According to r2SCAN meta-GGA, iron distannide (FeSn2) in C2/m has a magnetic moment per atom of 0.77 Bohr magnetons per atom.
According to r2SCAN meta-GGA, SrVHTeO6 in P2_1/c has an average electron effective mass of 4.60 m₀.
At the r2SCAN meta-GGA level, SrMgAg4 in F-43m shows an Ag–Ag nearest-neighbor distance of 2.82 Å, a distance between the nearest magnesium and silver atoms of 3.33 Å and a distance between the nearest strontium and silver atoms of 3.33 Å.
According to r2SCAN meta-GGA, Ca4Pd3 in C2/m has a distance between the nearest calcium and palladium atoms of 2.89 Å.